DFT results

r2SCAN meta-GGA predicts that Ag6SeSCl2 (P1, triclinic) has a field gradient Vzz (Se) of 10.3 ×10²¹ V/m², a field gradient's asymmetry (Se) of 0.63, a field gradient Vzz (S) of 3.92 ×10²¹ V/m², a field gradient's asymmetry (S) of 0.24, a quadrupole coupling size (S) of 6.58 MHz and a highest NQR line (S) of 3.32 MHz.
r2SCAN meta-GGA predicts that Ti2AuN (P6_3/mmc, hexagonal) has a plasma frequency of 2.92 eV, a rms Fermi velocity of 3.27 ×10⁵ m/s, a resistivity times mean free path of 20.2 ×10⁻¹⁶ Ω m², a lowest plasma frequency of 2.33 eV, a highest plasma frequency of 3.18 eV and a resistivity times mean free path along best axis of 16.9 ×10⁻¹⁶ Ω m².
r2SCAN meta-GGA predicts that Ti2MnRh3 (Cmmm) has an absorption of a small sphere in water (400 to 700 nm) of 8.8 μm²/μm³ and an absorption of a small sphere in water (700 to 1350 nm) of 4.4 μm²/μm³.
r2SCAN meta-GGA gives Sc5Co2 (C2/c, monoclinic) a field gradient Vzz (Co) of 6.59 ×10²¹ V/m², a field gradient's asymmetry (Co) of 0.47, a quadrupole coupling size (Co) of 66.9 MHz and a highest NQR line (Co) of 14.0 MHz.
r2SCAN meta-GGA predicts that La4PdN (C2/c, monoclinic) has a resistivity times mean free path along worst axis of 31.8 ×10⁻¹⁶ Ω m².
r2SCAN meta-GGA gives Sc2MgMo (Pmmm) a reflectance (450 nm) of 51 %, a reflectance (550 nm) of 52 %, a reflectance (633 nm) of 48 % and a reflectance (650 nm) of 48 %.
r²SCAN+rVV10 predicts that Ag3TeSe3Cl (R3m, rhombohedral) has an electron mass (in the ab plane) of 0.40 m_e and an electron mass (along c) of 1.0 m_e.
r²SCAN+U gives DyFeTeO6 (P-31c, trigonal) a hole mass (in the ab plane) of 7.0 m_e and a hole mass (along c) of 15 m_e.